Computed values

formula; case; method; remark; result
a free-standing (101) film of 5 cation layers cut from tetragonal (P42/nmc) Hf0.5Zr0.5O2; indexed on a 3.6 × 3.6 × 5.2 Å cell, Hf and Zr in alternate planes, with 5 H2O taken up on each face per 45 Å² cell; r2SCAN+rVV10; "this method missed its lab check; the bare film is only metastable; it may have no barrier to the lower form; only metastable"; ΔE_ads per H2O vs. the bare slab (exothermic if negative) -1.164 eV
isolated slab with 10 metal-atom layers built from bulk ferroelectric Pca21 ZrO2 in the (111) orientation; polarization along c, 1 F⁻ adsorbed on the positive surface and 1 O replaced by F on the negative surface per 46 Å² cell; r2SCAN on r2SCAN+rVV10 geometries; "not checked against measurements; the bare film is only metastable"; formation energy per surface charge pair from the bare film and HF, with H2O as byproduct (negative values are favorable) -4.039 eV